Computed values

Crystal	Symmetry	Theory	Result
hexagonal Ti<sub>2</sub>Hf	P6/mmm	LDA	density of electronic states g(E) within roughly 0.2 eV on either side of the Fermi level 0.897 states/eV per atom; mean Fermi speed 2.865 10⁵ m/s; orientationally averaged unscreened plasma frequency 3.684 eV; basal-plane Drude plasma energy ħω_p 3.825 eV; intraband plasma frequency ω<sub>p</sub> (E ∥ c) 3.384 eV; orientation-averaged ρλ product 12.40 10⁻¹⁶ Ω m²
tetragonal WTa<sub>2</sub>B<sub>2</sub>	P4/mbm	PET-MAD-S 1.6 (machine-learned potential)	V/N 12 Å3/atom